Simulation summary

When S substituting for N in UNCl (space group P4/nmm) (1 in 8) is calculated with HSEsol, the net spin magnetisation per cell is 17 Bohr magnetons and the largest local magnetic moment (spin contribution) is 1.735 Bohr magnetons.
When monoclinic Cr1 S5 Se1 Ta2 (space group #8) is calculated with PBEsol, the electronic density of states near the Fermi level (within about 0.2 eV) is 0.416 states/eV per atom, the spin polarization P close to the Fermi level is -95.26 % and the largest local magnetic moment (spin contribution) is 2.182 Bohr magnetons.
We ran LDA on Sc substituting for Ca in Li2CaMgCl6 (space group R3) (1 in 4) and found that its net spin magnetisation per cell is 1 Bohr magnetons and its largest local magnetic moment (spin contribution) is 0.798 Bohr magnetons.
We ran vdW-DF2 on a cadmium substitutional on lithium in antifluorite Li2O (1 out of 32) and found that its net spin magnetisation per cell is 0.999 Bohr magnetons and its largest local magnetic moment (spin contribution) is 0.202 Bohr magnetons.